Simulation summary

r2SCAN+rVV10 gives an Ir(110) contact to monolayer GaTe a unrelaxed work of separation of 1.57 J/m², a spacing of 2.28 Å, a work function of the contact of 4.93 eV and a change of vacuum level on adding the sheet of -0.540 eV.
r2SCAN+rVV10 predicts that a film of tetragonal BiOBr(001) on cubic MgSe2(100) has a work of separation of 0.204 J/m², a shortest distance across of 3.32 Å and an interface dipole of -0.0935 eV.